Calculated properties

formula & system & method & remark & result \\
\hline
Si-Cl bond cleavage in SiH(SiH3)2-Cl (cluster model of halogen-etched Si) by aqueous HF2⁻ & 3 additional explicit H₂O, etchant at 1 mol L⁻¹, associative reaction path & ωB97M-V/C-PCM//B3LYP-D4 & this method missed its lab check; no saddle was found, so a constrained structure stands in for it & Gibbs energy of the first transition state relative to the separated reactants (Si-F forms and H transfer, 25 °C) 32.7 kJ/mol; Gibbs energy of the second transition state relative to the separated reactants (Si-Cl breaks, 25 °C) 7.7 kJ/mol \\
oxidation of the Si–C bond in Si(OH)3-CH3 (a cluster model of a low-k organosilicate dielectric) by aqueous H2O2 & stepwise oxidation mechanism, 3 additional explicit waters, etchant concentration 1 mol/L & ωB97M-V/SMD//B3LYP-D4 & this method missed its lab check; in ωB97M-V/SMD it lies below a neighboring minimum, so is no barrier from that side & Gibbs energy of the first transition state relative to the separated reactants (Si-O forms and 2 H transfers, 25 °C) 98.8 kJ/mol \\
Si-O hydrolysis step in acidic wet etching of SiO2 (modeled by the Si(OH)3-OSiH3 cluster) with aqueous H3O⁺ & 1 further explicit water, etchant at 1 mol/L, associative path & ωB97M-V/SMD//B3LYP-D4 & this method missed its lab check; in ωB97M-V/SMD it lies below a neighboring minimum, so is no barrier from that side; with so few waters the separated reactants lie too high, so the etchant seems too reactive & Gibbs energy of the first transition state relative to the separated reactants (Si-O forms and H transfer, 25 °C) 71.4 kJ/mol; Gibbs energy of the second transition state relative to the separated reactants (Si-O breaks and H transfer, 25 °C) 75.2 kJ/mol \\
aqueous Sc(OH)F(H2O)-OSc(OH)2(H2O) + HCl reaction (Sc–O cleavage, Sc2O3 cluster model) & route starting with metal binding of the new group, in 1 M pre-associated etchant with 3 extra explicit solvent waters & PBE0-D3(BJ)/SMD//B3LYP-D4 & this method missed its lab check; the vibrations don't confirm a saddle; includes the metal's uptake of water; the metal may hold too few waters; forms with a further bridge, which can be much lower, were left out & Gibbs energy of the first transition state relative to the separated reactants (Sc-Cl forms, 25 °C) -68.2 kJ/mol \\
the aqueous cleavage of the B-O bond of BF2-OSi(OH)3 (a cluster model of borosilicate glass) by water & 3 further explicit waters, in pure water, associative path & ωB97M-V/C-PCM//B3LYP-D4 & this method missed its lab check; no saddle was found, so a constrained structure stands in for it; in ωB97M-V/SMD it lies below a neighboring minimum, so is no barrier from that side & Gibbs energy of the first transition state relative to the separated reactants (B-O forms, 25 °C) 5.9 kJ/mol \\
the aqueous cleavage of the Si-Si bond of SiH(OSiH3)(SiH3)-SiH3 (a cluster model of silicon's native oxide) by F⁻ & 3 further explicit waters, etchant at 1 mol/L, associative path & PBE0-D3(BJ)/SMD//B3LYP-D4 & this method missed its lab check; no saddle was found, so a constrained structure stands in for it & Gibbs energy of the first transition state relative to the separated reactants (Si-F forms, 25 °C) 50.1 kJ/mol; Gibbs energy of the second transition state relative to the separated reactants (Si-Si breaks, 25 °C) 71.8 kJ/mol; Gibbs energy of the third transition state relative to the separated reactants (Si-O forms, 25 °C) 75.8 kJ/mol \\
W–O bond-breaking reaction of the WO3 model cluster WO2(OH)-OWO2OH with HO2⁻ (O–O bond retained) in water & 3 additional explicit waters, etchant concentration 1 mol/L, via initial coordination of the entering group to the metal & ωB97M-V/C-PCM//B3LYP-D4 & this method missed its lab check; the vibrations don't confirm a saddle; includes the metal's uptake of water; the metal may hold too few waters; forms with a further bridge, which can be much lower, were left out & Gibbs energy of the first transition state relative to the separated reactants (W-O forms, 25 °C) -100.5 kJ/mol \\
the aqueous oxidation of the Si-H bond of Si(OSiH3)3-H (a cluster model of silicon's native oxide) by peracetic acid & 3 further explicit waters, etchant at 1 mol/L, multistep oxidation & ωB97M-V/SMD//B3LYP-D4 & this method missed its lab check; in ωB97M-V/SMD it lies below a neighboring minimum, so is no barrier from that side & Gibbs energy of the first transition state relative to the separated reactants (Si-O forms and H transfer, 25 °C) 72.9 kJ/mol \\
the aqueous oxidation of the Si-Si bond of SiH2(OH)-Si(GeH3)3 (a cluster model of SiGe) by peracetic acid & 3 further explicit waters, etchant at 1 mol/L, multistep oxidation & PBE0-D3(BJ)/SMD//B3LYP-D4 & this method missed its lab check; in ωB97M-V/SMD it lies below a neighboring minimum, so is no barrier from that side & Gibbs energy of the first transition state relative to the separated reactants (Si-O forms and 2 H transfers, 25 °C) 60.9 kJ/mol \\
the aqueous cleavage of the Si-O bond of Si(OH)2-O in the ring Si(OH)2O(SiH2O)4 (a cluster model of SiO2) by H3PO4 & 3 further explicit waters, etchant at 1 mol/L, associative path & PBE0-D3(BJ)/SMD//B3LYP-D4 & this method missed its lab check; in ωB97M-V/SMD it lies below a neighboring minimum, so is no barrier from that side & Gibbs energy of the first transition state relative to the separated reactants (Si-O forms, 25 °C) 48.1 kJ/mol \\
rupture of the Si–O bond of Si(OH)F2-OSiH3 (a molecular model of SiO2) on attack by acetic acid in water & 3 additional explicit H₂O, etchant at 1 mol L⁻¹, associative reaction path & ωB97M-V/SMD//B3LYP-D4 & this method missed its lab check; in ωB97M-V/SMD it lies below a neighboring minimum, so is no barrier from that side & Gibbs energy of the first transition state relative to the separated reactants (Si-O forms, 25 °C) 32.2 kJ/mol \\
the aqueous cleavage of the Si-O bond of SiF3-OSiH3 (a cluster model of SiO2) by water (helped by NH3) & 3 further explicit waters, etchant at 1 mol/L, associative path & ωB97M-V/SMD//B3LYP-D4 & this method missed its lab check; no saddle was found, so a constrained structure stands in for it; in ωB97M-V/SMD it lies below a neighboring minimum, so is no barrier from that side & Gibbs energy of the first transition state relative to the separated reactants (Si-O forms, 25 °C) 28.9 kJ/mol \\